Simulation summary

Calculations on an Al vacancy near the interface of SiO2 on the polar faces of Al0.25Ga0.75N (3.1 Å into the Al0.25Ga0.75N from interface 1, the metal face, (0001), of Al0.25Ga0.75N against SiO2, at a site bonded to 4 N) with HISS (remark: one site in one model; the defect moves or rebonds away from this site; not converged with the cell's size; a broken-symmetry spin state; the same calculation in HSE06 missed its lab check) yield an effective Hubbard correlation energy U of the defect at charge +2 of -1.33 eV.

Calculations on a B atom (bonded to 3 F, and to N of the surface) of intact adsorbed BF3 on clean, distorted cubic TaN(100) surface (coverage 0.65 per nm²) with PBEsol ΔSCF on r2SCAN+rVV10 geometries (remark: not checked against measurements; the thin slab distorts; the surface is metastable, as it has a lower form; the slab is probably too thin, so it may be 0.4 eV off) yield an EB(B 1s) + Φ(adsorbate-free surface) − EB(B 1s of B bonded to 3 F in gas-phase BF₃) of -5.05 eV.